a-SiO2 with 4.1 OH/nm², reaction O-H* + O-Ni(acac)* → (O)2Ni* + Hacac (later ligand exchange; following O-H* + Ni(acac)2 → O-Ni(acac)* + Hacac; the grafted Ni is bonded to one O, one OH and one Si of the surface), 1.45 nm² cell
functional: transition-state theory on RPBE//r²SCAN+rVV10
remark: r2SCAN+rVV10 missed its lab check on barriers; a second program differs on some of this step's energies; a spin crossing wasn't calculated; a structure isn't fully relaxed; one patch of a glass that a learned potential made; the products lie above the transition state
base-10 logarithm of the barrier-crossing rate constant in s⁻¹ at 100 °C: 5.0
base-10 logarithm of the barrier-crossing rate constant in s⁻¹ at 200 °C: 6.6
base-10 logarithm of the barrier-crossing rate constant in s⁻¹ at 300 °C: 7.6
base-10 logarithm of the barrier-crossing rate constant in s⁻¹ at 400 °C: 8.3